First-principles data

amorphous SiO2 with 4.1 OH per nm², Mo(CO)6 adsorbed on a full inhibitor layer of methanesulfonic acid (bound by MeSO3H + OH* → CH3SO3* + H2O; 3.4 per nm²), 1.45 nm² cell, gas at 10 Pa | transition-state theory on r2SCAN+rVV10 (remark: not checked against measurements; one patch of a glass that a learned potential made; the slab has a lower form; with estimated vibrations) | log10(equilibrium coverage) of the molecularly adsorbed species at 250 °C, as a fraction of sites and with reactions neglected: -7.3